Calculated properties

ferroelectric Pca2_1 Hf0.5Zr0.5O2(001) film sandwiched between N-terminated TiN(111) electrodes under short-circuit conditions, 8 cation planes thick, ordered alloy, rock-salt TiN strained to fit the film, abrupt single-domain model, polarization counted from cubic fluorite, with 1 O added for each outermost cation at its top interface, polarized away from the top interface, at the interface that the polarization points toward
functional: r²SCAN+rVV10
remark: not checked against measurements; an electrode reconstructed; the film reconstructed here
Hf(film)–Ti(electrode) contacts per unit interface area: 10.1 per nm²
smallest interatomic separation between film-side Hf and electrode-side Ti: 3.29 Å
average Hf(film)–Ti(electrode) contact distance: 3.53 Å